DFT results

With HSE06 ΔSCF on r2SCAN+rVV10 geometries, we obtain for an N atom (bonded to H, C and N) of intact adsorbed 1,2,4-triazole on amorphous SiO2 surface at a coverage of 4.1 F atoms per nm² (coverage 0.69 per nm²) (remark: not checked against measurements; one small patch, and a learned potential made the glass; the surface is metastable, as it has a lower form) a core-level N 1s binding-energy shift (relative to N bonded to H, C and N in gaseous triazole) of 0.88 eV.

Calculations on a H interstitial defect complexed with a Hf substitutional on Al (H(i)–Hf(Al)) in corundum (Al2O3) (charge +1, spin 1/2, about C1 symmetry, nucleus: O with 4 Al at 1.88 to 2.00 Å and 1 H at 2.03 Å, 2.03 Å from the atom with the most spin, mean of 2 alike) with HSE06 (remark: this charge is never the stable one) yield a p contribution to the site's PAW-sphere spin magnetisation of 0.041 electrons.

Calculations on CoCp(CO)2 adsorbed on fluorinated bixbyite In2O3(111), with 3.4 bridging F per nm² (coverage 0.56 per nm², intact) with ωB97M-V//r2SCAN+rVV10 (remark: not checked against measurements) yield a ΔE_ads (negative means binding) of -1.10 eV.

With HSE06 ΔSCF on r2SCAN geometries, we obtain for an O atom (of a hydroxyl; neighbours In at 2.07 Å (which has 5 O), In at 2.30 Å (6 O), In at 2.47 Å (6 O); H at 1.010 Å; 1.01 Å from the defect) at interstitial H (charge +1; as a hydroxyl; nearest metals In at 2.6 Å, Zn at 2.6 Å, In at 2.6 Å, In at 2.7 Å and In at 3.2 Å) in amorphous In-Zn mixed oxide with a molar In-to-Zn ratio of 1:1 (remark: a learned potential made the glass; without the cell's charged background, about 0.2 eV higher per unit of positive charge) a core-electron binding energy shift ΔCEBE of O 1s from the O mean in the defect-free film of 1.29 eV.

Calculations on a Ga vacancy complexed with a Te substitutional on P (VGa–TeP) in cubic GaP (charge -1, spin 1/2, about Cs symmetry, nucleus: Ga with 4 P at 2.33 to 2.39 Å, 5.88 Å from the atom with the most spin, mean of 2 alike) with PBEsol on HSE06 geometries (remark: the isotropic part lacks core polarization) yield an isotropic hf interaction constant a of ⁶⁹Ga of 18.5 MHz and an anisotropic part (A∥ − a_iso)/2 of the ⁶⁹Ga hyperfine interaction of 4.23 MHz.

Calculations on the etch step CH3Cl(g) → CH3 (on 1 P) + Cl (on 1 In) (CH3Cl breaking its C-Cl bond) on clean InP(110) slab (1.47 nm² cell) with transition-state theory on ωB97M-V//r2SCAN+rVV10 (remark: not checked against measurements) yield a log10 of the rate of passing over the activation barrier in s⁻¹ per available site, gas reactant at 1 Torr, 25 °C of -2.1, a log10 of the rate of passing over the activation barrier in s⁻¹ per available site, gas reactant at 1 Torr, 250 °C of -0.4, a log10 of the rate of passing over the activation barrier in s⁻¹ per available site, gas reactant at 1 Torr, 600 °C of 0.8, a log10 of the rate coefficient in s⁻¹ for crossing the activation barrier from the adsorbed state, 25 °C of -1.1, a log10 of the rate coefficient in s⁻¹ for crossing the activation barrier from the adsorbed state, 250 °C of 4.6 and a log10 of the rate coefficient in s⁻¹ for crossing the activation barrier from the adsorbed state, 600 °C of 7.7.

Calculations on a Zn atom (neighbours O at 1.84, 1.91 and 1.92 Å; nearest metal Zn at 2.98 Å; 2.73 Å from the defect) at interstitial H (charge +1; as a hydroxyl; nearest metals Zn at 2.4 Å, In at 2.5 Å, Zn at 2.5 Å, In at 2.6 Å and Zn at 2.7 Å) in In-Ga-Zn oxide (amorphous, 1:1:4 metal atomic ratio) with HSE06 ΔSCF on r2SCAN geometries (remark: not checked against measurements; a learned potential made the glass; includes a lasting rearrangement of the glass; without the cell's charged background, about 0.2 eV higher per unit of positive charge) yield a core-electron binding energy shift ΔCEBE of Zn 2p from the Zn mean in the defect-free film of 0.38 eV.

Calculations on an Zr atom inserted into amorphous Si3N4 (charge +1, Fermi level at mid-gap, mean over cells' lowest sites) with r2SCAN+rVV10 on r2SCAN geometries (remark: not checked against measurements; a learned potential made the glass; the guest binds to a flaw of the glass in some cells; an electronic state is unsure) yield an incorporation energy with respect to bulk Zr of -0.09 eV and an insertion energy relative to an isolated Zr atom of -6.04 eV.

Calculations on cubic SrTiO3 (Pm-3m) with La on 6.25% of the Sr sites (1.0×10²¹ cm⁻³) (periodic array of neutral dopants, at the undoped r2SCAN lattice, no spin-orbit coupling) with TASK on r2SCAN geometries (remark: the same calculation in HSE06 missed its lab check; forms that distort the whole host were lower) yield a calculated change in E_g on adding as many electrons to the undoped host in jellium of 0.101 eV, an optical effective mass of the undoped host with the same number of electrons added in a jellium background of 0.763 mₑ and an unscreened ħω_p (undoped host, same electron count, jellium background) of 1.38 eV.

Calculations on a Zn atom (bonded to 4 O; 3.52 Å from the defect) at an O vacancy (charge +2; the missing O was bonded to 1 Ga and 3 Zn; nearest metals Zn at 1.8 Å, Zn at 2.1 Å, Zn at 2.3 Å, Ga at 2.5 Å and Zn at 3.2 Å) in amorphous Ga-Zn mixed oxide with a molar Ga-to-Zn ratio of 1:5 with r2SCAN (remark: not checked against measurements; a learned potential made the glass; without the cell's charged background, about 0.2 eV higher per unit of positive charge; with the core hole its sign may differ) yield an initial-state contribution to the Zn 1s binding energy shift from the average over Zn atoms in the defect-free film of -0.03 eV and an initial-state Zn 1s core-level shift (CLS) from the same atom's binding energy in the pristine structure of 0.25 eV.

With PBEsol + Kubo-Greenwood, we obtain for randomly distributed S_Ir substitutional defects in Ir (Fm-3m) (5.8 per 100 lattice sites, atoms at rest, averaged over directions) (remark: not fully relaxed) a residual resistivity ρ_0 of 28.3 μΩ·cm and a residual resistivity per unit defect concentration of 4.9 μΩ cm per % of sites.

With RPBE//rev-vdW-DF2, we obtain for adsorbed C2H2 on the Si-terminated (110) surface of Mo3Si at a preadsorbed Si coverage of 17.7 atoms nm⁻² (1.35 nm² cell) (remark: the same calculation in rev-vdW-DF2 missed its lab check on clean surfaces; the search may have missed a lower arrangement of the layer) a binding energy to the surface (negative if bound) of -1.89 eV and a shift in adsorption energy vs. the clean surface (positive if weaker) of -0.24 eV.

With rev-vdW-DF2//r2SCAN+rVV10, we obtain for the ligand transfer F* + GaCl3 → Cl* + GaFCl2, which hands Cl to a top Mg atom (originally bonded to 5 F) on MgF2(110) (1.58 nm² cell) (remark: not checked against measurements) an E_ads before reaction (negative = bound) of -1.39 eV.

Calculations on a Zr substitutional on Hf complexed with a Ti substitutional on Hf (ZrHf–TiHf) in m-HfO2 (charge -2, spin 1, about C1 symmetry, nucleus: O with 3 Hf at 2.10 to 2.19 Å and 1 Ti at 2.25 Å, 2.25 Å from the atom with the most spin) with HSE06 (remark: the sign means little, as η is near 1) yield a nuclear quadrupole coupling constant of ¹⁷O of -0.65 MHz and a η of 0.90.

With rev-vdW-DF2//r2SCAN+rVV10, we obtain for the reaction HCl(g) → HCl(surface, split or whole) on GaN(10-10) (one NH2 per top Ga, one H per top N) after HCl adsorption of 4.1 nm⁻² (0.99 nm² cell) (remark: not checked against measurements) an integral reaction energy at this coverage, averaged from zero coverage of -1.60 eV and an average ΔE of reaction over the coverage range from 2.0 per nm² to the present coverage of -1.57 eV.

With r2SCAN ΔSCF on r2SCAN+rVV10 geometries, we obtain for a surface In atom (bonded to 3 As, and to I of the adsorbate; 0.3 Å below the adsorbate-free surface's top heavy atom) beside reacted SiH2I2 (split into H2ISi (on As) and I (on In)) on pristine In0.5Ga0.5As (110) facet (coverage 0.69 per nm²) (remark: its lab check passed, but had no case like this; the alloy is an ordered stand-in; its calibration, in a metal, may not carry over; other products may be lower) an In 3d5/2 BE (vs. E_vac of the adsorbate-free surface, one-point calibration to experiment) of 449.22 eV.